Calculated properties

| crystal | symmetry | theory | result |
|---|---|---|---|
| Fe2Pd9Au | P4/mmm | r2SCAN | minimum iron–palladium bond distance d_min 2.66 Å; NN Pd–Pd separation 2.71 Å; minimum palladium–gold bond distance d_min 2.76 Å |
| Sr2CoReO6 | P21/c | r2SCAN+U | minimum rhenium–oxygen bond distance d_min 1.89 Å; minimum cobalt–oxygen bond distance d_min 2.06 Å; minimum strontium–oxygen bond distance d_min 2.54 Å |